Calculated properties

## monoclinic HfO₂ (P2₁/c, no. 14), defect pair of a S-on-O substitution and the Cu interstitial, charge +2, spin 1/2, on the O site with 3 Hf at a mean 2.08 Å, about C1 symmetry, nucleus: O with 1 Cu at 1.93 Å and 3 Hf at 2.12 to 2.26 Å, 1.93 Å from the atom with the most spin
DD-PBE0 on HSE06 geometries results
¹⁷O isotropic hyperfine coupling constant: -37.7 MHz
electron–nuclear dipolar coupling constant T for ¹⁷O (A∥ = A_iso + 2T): -14.9 MHz
electric quadrupole interaction constant eQV_zz/h of O-17: -3.68 MHz
Voronoi spin population of the atom: 0.083 electrons